Task: estimate the one-shot HSE06 on r²SCAN+rVV10 orbitals and geometries result for a free-standing (011) slab of polar orthorhombic (Pca21) ZrO2 with 8 cation layers (polar direction c, O → 2 F exchanges at a density of 1 per 38 Å² per surface, face signs follow the as-cut polarization) (remark: not checked against measurements; the film left that phase as it relaxed, and what it became depends on the search; the bare film is only metastable).
Answer: reaction energy ΔEr of the pristine film with HF, releasing H2O, per O replaced by 2 F (negative if favourable) -2.971 eV

Task: estimate the r²SCAN+rVV10 result for a free-standing (010) slab of polar orthorhombic (Pca21) HfO2 with 4 cation layers (polarization along c, H2O adsorbed on both sides, 2 per side per 26 Å² surface cell) (remark: this method missed its lab check; the bare film is only metastable).
Answer: average adsorption energy E_ads per H2O molecule, referenced to the clean slab (negative if favourable) -2.017 eV